Calculations on Cu3Si2 [R-3m, No. 166] with r2SCAN yield a ρ of 6.72 g/cc, an E_compound − E_competing phases of 184 meV per atom, an atomization energy per atom of 4.08 eV/atom and a density of states at the Fermi level of 0.26 per eV per atom.